Q: What does rev-vdW-DF2 give for the reaction ZrI4* + Al* → ZrI3* + AlI* on Al-terminated D023-ZrAl3(110) (remark: the saddle is only one stage's, and another may be higher; DFT didn't follow the whole path)?
A: The TS Zr···I distance (bond cleavage) is 3.77 angstrom, the length of the forming I-Al bond in the transition state is 2.58 angstrom, the magnitude of the imaginary frequency at the transition state in the rigid-slab approximation is 34 cm^-1 and the ZPE correction to the forward barrier is -0.01 eV.